Task: estimate the OFR2 result for Au₂Co₂TeO₆ (space group C2/m) ((010) plane strained biaxially by +4.5%, remaining dimensions unchanged).
Answer: magnetic moment per atom 0.5 μB per atom

Q: What does DFT-PBEsol give for Rb₂SnCl₄I₂ (space group I4/mmm)?
A: The lowest zone-centre optic mode frequency (negative when imaginary) is -33.87 1/cm, the reflectance at 589 nm is 13.60 %, the refractive index at 589 nm is 2.148, the k at 589 nm is 0.187, the refractive index at 193 nm is 2.041 and the k at 193 nm is 1.074.

Q: What does DFT-PBEsol give for Ba₅As₂OSe (space group P4/mmm)?
A: The energy at which optical absorption first reaches 10 per micrometre is 1.454 eV, the reflectance at 589 nm is 29.90 %, the refractive index at 589 nm is 2.886, the k at 589 nm is 1.169, the refractive index at 193 nm is 1.518 and the k at 193 nm is 1.884.

Q: What does DFT-HSE06 give for Hf₃PN (space group Cmcm)?
A: The mean atomic volume is 15 Å³ per atom.

Q: What does DFT-HSE06 give for CaIr2Pb7 (space group I4/mmm)?
A: The calculated band gap is 0.0 eV.

Q: What does DFT-PBEsol give for NaIn₃As₂Se₂ (space group P4̄m2)?
A: The lowest zone-centre optic mode frequency (negative when imaginary) is 35.96 1/cm.

Task: estimate the HISS result for HfIrAg (space group Cmcm) (lattice parameters set to HfIrCu values).
Answer: calculated band gap 0.0 eV

Task: estimate the r2SCAN+D3(BJ) result for Ga₄Al₂P₃As₃ (space group Pm) (remark: doubtful: it includes the strain energy of another functional's geometry).
Answer: formation energy from the elements -0.5 eV per atom